DFT results

* Sr2ScAu4Ga3 (P-4m2): r2SCAN NN Au–Ga separation 2.55 Å, NN Sc–Au separation 2.75 Å, NN Sr–Ga separation 3.40 Å
* Pb2InI5 (I4/mcm): r2SCAN with spin–orbit coupling spin-splitting energy ΔE (VB) 0.00 meV, valence-band linear Rashba/Dresselhaus spin-splitting coefficient 0.00 eV Å, spin-orbit-induced spin splitting in the conduction band 0.00 meV, spin-splitting coefficient α for conduction electrons 0.00 eV Å